compound & case & method & remark & molecular adsorption energy (negative if bound) [eV] \\
\hline
amorphous Al2O3 with 7.2 OH per nm² & W(CO)6 adsorbed on a full inhibitor layer of (dimethylamino)trimethylsilane (bound by SiMe3(NMe2) + H* → SiC3H9* + C2H7N; 2.7 per nm²), less one molecule per cell,, 1.11 nm² cell & rev-vdW-DF2//r²SCAN+rVV10 & not checked against measurements; one patch of a glass that a learned potential made; the slab has a lower form & -0.50 \\
amorphous Si3N4 with 4.3 NH2 and 4.3 NH per nm² & Mo(CO)6 adsorbed on a full inhibitor layer of pivalic acid (bound by tBuCOOH + NH2* → C5H9O2* + NH3; 3.4 per nm²), 1.16 nm² cell & HSE06-D3(BJ)//r²SCAN+rVV10 & not checked against measurements; one patch of a glass that a learned potential made; the slab has a lower form & -0.39 \\
fluorine-functionalized amorphous SiO₂ at a coverage of 4.1 F/nm² & (cyclopentadienyl)tris(dimethylamido)hafnium adsorbed, A = 1.45 nm² per cell & ωB97M-V//r²SCAN+rVV10 & not checked against measurements; one patch of a glass that a learned potential made; the slab has a lower form & -1.03 \\
bare W(110) slab & (cyclopentadienyl)tris(dimethylamido)hafnium adsorbed on a full inhibitor layer of pyrrole (bound by pyrrole → C4H4N* + ½ H2; 4.7 per nm²), less one molecule per cell,, A = 1.48 nm² per cell & optB88-vdW//r²SCAN+rVV10 & not checked against measurements & -1.32 \\
amorphous TiO₂ with 4.1 OH/nm² & (1-ethyl-1,4-cyclohexadiene)(ethylbenzene)ruthenium adsorbed, A = 1.46 nm² per cell & r²SCAN+rVV10 & not checked against measurements; crowded by its periodic images; one patch of a glass that a learned potential made & -1.42 \\
TiN(111), with a full layer of NH in the places of the next N & aniline adsorbed, 0.93 nm² cell & optB88-vdW//r²SCAN+rVV10 & not checked against measurements & -0.66 \\
bare Ru(0001) slab & tetrakis(tert-butoxo)hafnium adsorbed on a full inhibitor layer of aniline (bound by aniline → C6H6N* + ½ H2; 1.9 per nm²), A = 1.57 nm² per cell & rev-vdW-DF2//r²SCAN+rVV10 & not checked against measurements & -0.92 \\
bare Cu(100) slab & HfCl4 adsorbed, A = 1.01 nm² per cell & RPBE//r²SCAN+rVV10 & not checked against measurements & 0.53 \\
amorphous MoO₃, OH coverage 4.1 nm⁻² (native MoOx model) & aniline adsorbed, A = 1.46 nm² per cell & optB88-vdW//r²SCAN+rVV10 & not checked against measurements; an electron probably moves on adsorption; one patch of a glass that a learned potential made; the adsorbed molecule is an ion & -1.13 \\
amorphous HfO2 with 6.7 OH per nm² & bis(cyclopentadienyl)dimethylhafnium adsorbed on a full inhibitor layer of butanethiol (bound by BuSH + OH* → C4H9S* + H2O; 3.3 per nm²), 1.19 nm² cell & HSE06-D3(BJ)//r²SCAN+rVV10 & not checked against measurements; one patch of a glass that a learned potential made & -0.75 \\
H-capped silicon (100)-(2×1) surface, one H on each atom of the dimers & dichlorobis(cyclopentadienyl)hafnium adsorbed, A = 1.18 nm² per cell & rev-vdW-DF2//r²SCAN+rVV10 & not checked against measurements & -0.53 \\
bare C54 TiSi₂(001) surface & tricarbonyl(trimethylenemethane)ruthenium adsorbed on a full inhibitor layer of trimethoxy(propyl)silane (bound by Si(nPr)(OMe)3 → SiC5H13O2* + CH3O*; 1.3 per nm²), A = 1.57 nm² per cell & rev-vdW-DF2//r²SCAN+rVV10 & not checked against measurements; the slab has a lower form & -0.60 \\
hydroxylated (-111) surface of monoclinic ZrO₂, with 4.5 bridging OH groups per nm² & tetrakis(dimethylamido)hafnium adsorbed on a full inhibitor layer of trimethoxy(propyl)silane (bound by Si(nPr)(OMe)3 + H* → SiC5H13O2* + CH4O; 2.3 per nm²), A = 1.33 nm² per cell & rev-vdW-DF2//r²SCAN+rVV10 & not checked against measurements; includes a rearrangement of the surface & -0.53 \\